Computed values

Mg2MoO5 [Cmcm] / HSEsol / volume per atom 11.6 Å^3/atom